Calculated properties

[PBEsol] ordered BeSe0.5Te0.5 (I-42d, #122), P(Te) center, 1 in every 16 substituted: substitution energy = 1.10 eV
[PBEsol] Y2Fe2CSi2 (C2/m, #12), neutral Y(Fe) center, 28 atoms per supercell, pure elements as reference: formation energy = 4.23 eV
[PBEsol] ordered Cd0.25Hg0.375Zn0.375S (P-4, #81), Mg(Zn) center (site 1 of 2), 1 in every 6 substituted: substitution energy = -1.16 eV
[HSE06] MnS2 (P-3m1, #164), sheet, 1 monolayer: largest spin moment on one atom = 3.420 μB
[HSE06] Mg5ZnO6 (R32, #155), Zn-site B, sublattice concentration 1/4: computed widest gap near the Fermi level = 4.321 eV, computed gap between filled and empty levels = 0.000 eV
[HSE06] CsKS(100) (P4/nmm, #129), 10.1-Å-thick slab: computed smallest direct gap = 2.519 eV
[HSE06] 2H-Ge, B(Ge) center, 1 in every 48 substituted (remark: doubtful): substitution energy = 1.06 eV
[HSE06] MnAu6Ag2 (C2/m, #12): density of states within about 0.2 eV of the Fermi level = 0.230 states/eV per atom, spin polarisation near the Fermi level = -0.54 %, largest spin moment on one atom = 4.584 μB
[HISS] W3Mo2Ni(010) (Amm2, #38), 4.8-Å-thick slab: computed band gap = 0.00 eV
[r2SCAN] MgInBi(110) (F-43m, #216), 12.4-Å-thick slab (remark: doubtful): work function = 3.90 eV
[PBEsol] L12 Fe3Ni: lattice constant a = 3.483 Å, density = 8.888 g/cm³, mean distance to the nearest neighbour = 2.463 Å, shortest distance between two atoms = 2.463 Å
[MACE-MPA-0 (machine-learned potential)] Mg2Al3B10 (P6/mmm, #191): shear modulus (Hill average) = 96.05 GPa, Young's modulus (Hill average) = 252.3 GPa, elastic constant C11 = 442.4 GPa, elastic constant C12 = 145.3 GPa, elastic constant C13 = 108.8 GPa, elastic constant C33 = 419.6 GPa
[r2SCAN] Zr6AgIn (Pm-3, #200), Mg(In) center, 1 in every 4 substituted: substitution energy = 1.60 eV
[r2SCAN] CoRuP2(001) (P21/m, #11), 11.5-Å-thick slab: mean distance to the nearest neighbour = 2.227 Å, distance between the film's outermost nuclei = 10.63 Å, shortest distance between two atoms = 2.139 Å
[PBEsol] Ti2Co3NiGe4 (C222, #21): density of states within about 0.4 eV of the Fermi level = 0.829 states/eV per atom
[r2SCAN] L12 TiPt3 (Pm-3m), Mg substituting for Ti, 1 in 8 (remark: doubtful): density of states within about 0.4 eV of the Fermi level = 0.397 states/eV per atom
[r2SCAN] FrAgF5 (C2/m, #12), neutral V(F) center (site 2 of 3), supercell size: 28 atoms: mean outward shift of the defect site's first shell of neighbours = -0.253 Å, largest shift of a host atom = 0.534 Å
[r2SCAN+rVV10] Al6As5Sb (Pmm2, #25), neutral As(Sb) center, 48 atoms per supercell, pure elements as reference: formation energy = -0.88 eV
[HSE06] Mo3Ni (Pm-3n), Pb substituting for Mo, 1 in 24: density of states within about 0.4 eV of the Fermi level = 0.716 states/eV per atom
[r2SCAN+rVV10] ordered InTe0.5S0.5, P(S) center in a sheet, 1 in every 9 substituted (remark: doubtful): electron affinity = 5.56 eV
[HSE06] RhPtAg (P4/nmm, #129), Cu(Ag) center, 25% Cu substitution: density of states within about 0.4 eV of the Fermi level = 0.579 states/eV per atom
[r2SCAN] ZrCu2Si2 (I4/mmm, #139): formation energy = -0.50 eV/atom
[r2SCAN+rVV10] ordered Ba0.5Sr0.5ZrO3 (Imm2, #44) (remark: doubtful: it includes the strain energy of another functional's geometry): energy of mixing from SrZrO3 and BaZrO3 in the Imma structure = 10.16 meV/atom
[HSE06] Ni2AgCu5(110) (Pmm2, #25), 4.2-Å-thick slab: computed band gap = 0.00 eV
[optB88-vdW] IrRh3 (Pm-3m, #221): computed band gap = 0.00 eV
[r2SCAN] CsNa2Bi (P-3m1), (0001) surface, 11.4 Å film: surface energy = 0.05 J/m2
[vdW-DF-C09] V3Cu(010) (Cmmm, #65), 5.8-Å-thick slab (remark: doubtful: it includes the strain energy of another functional's geometry): surface energy = 2.90 J/m2
[r2SCAN] ScCr2AlS6 (R3, #146), Ga(Al) center, 1 in every 4 substituted: lattice constant a = 6.142 Å, lattice constant c = 16.69 Å, mean distance from the doped site to its 6 nearest neighbours = 2.446 Å, change in volume per atom = 0.317 %
[HSE06] Sc4Ge2Sb (I-42d), Bi substituting for Sb, 1 in 4: substitution energy = 0.69 eV
[PBEsol+D3] ordered Ga0.875Al0.125P0.5As0.5 (P3m1, #156), Ge(As) center (site 4 of 4), 25% Ge substitution: computed gap between filled and empty levels = 0.000 eV
[PET-OMat-S (machine-learned potential)] La3Cu4Al2In2 (Fmm2): formation energy = -0.30 eV/atom
[PBEsol] CrNi2 (I4/mmm, #139): density of states within about 0.2 eV of the Fermi level = 1.113 states/eV per atom, mean Fermi velocity = 2.969 10⁵ m/s